B3LYP run on Hf2GeS4Se2 (Cm), -1.5% uniaxial strain along [010] finished: calculated energy band gap = 1.30 eV
DFT-PBEsol run on indium iron fluoride InFeF6 (P-1, triclinic), under uniaxial strain of -1.5% in the [11-20] direction, other dimensions fixed finished: calculated energy band gap = 1.43 eV